Simulation summary

* amorphous 1:3:2 indium-gallium-zinc oxide, O atom (bonded to 2 Ga and 2 Zn; 3.33 Å from the defect) at an O vacancy (charge 0; the missing O was bonded to 2 Ga and 2 Zn; nearest metals Zn at 1.5 Å, Ga at 1.5 Å, Zn at 2.3 Å, Ga at 2.3 Å and Ga at 3.5 Å): DFT (r2SCAN) (remark: such values missed their lab check; a learned potential made the glass) quadrupole coupling C_Q of ¹⁷O 2.29 MHz, field-gradient asymmetry η 0.84
* amorphous In-Zn-O with In:Zn = 2:1, O atom (bonded to 2 In and 1 Zn; 3.94 Å from the defect) at interstitial H (charge +1; as a hydroxyl; nearest metals In at 2.7 Å, In at 2.8 Å, Zn at 2.8 Å, In at 2.9 Å and In at 3.1 Å): LAK on r²SCAN geometries (remark: such values missed their lab check; a learned potential made the glass) quadrupole coupling C_Q of ¹⁷O 3.81 MHz